Computed values

We ran HSEsol on ZrIn3 (space group I4/mmm) (-1.2% biaxial strain in the (001) plane) and found that its density of states within about 0.2 eV of the Fermi level is 0.275 states/eV per atom, its mean Fermi velocity is 7.982 10⁵ m/s, its energy relative to the unstrained cell is 4.713 meV/atom and its mean in-plane stress, positive in tension is -2.751 GPa.
When Ti2MoSi2 (space group C2/m) (on the lattice of Ti2MoAl2) is calculated with HSEsol, the density of states within about 0.2 eV of the Fermi level is 0.738 states/eV per atom.
When PdSn$_2$ (space group #225) (-3% uniaxial strain along [001]) is calculated with PBEsol, the density of states within about 0.2 eV of the Fermi level is 0.381 states/eV per atom, the mean Fermi velocity is 9.481 10⁵ m/s and the uniaxial stress, positive in tension is -1.842 GPa.
We ran WC on TaNb$_2$C (space group #194) and found that its density of states within about 0.2 eV of the Fermi level is 0.947 states/eV per atom.
We ran N12-SX on YZr$_3$N$_4$ (space group #221) and found that its density of states within about 0.2 eV of the Fermi level is 0.216 states/eV per atom.
We ran r2SCAN+SOC on Mg3SnS4 (space group P4/mmm) (+3.6% shear strain between [100] and [001]) and found that its density of states within about 0.2 eV of the Fermi level is 0.018 states/eV per atom, its energy relative to the unstrained cell is 3.034 meV/atom and its shear stress is 1.374 GPa.
We ran MS1 on Sn$_3$Pb$_3$Si$_2$ (space group #156) and found that its density of states within about 0.2 eV of the Fermi level is 0.202 states/eV per atom.
We ran vdW-DF3-opt2 on ZrAgAu$_4$ (space group #216) and found that its density of states within about 0.2 eV of the Fermi level is 0.629 states/eV per atom.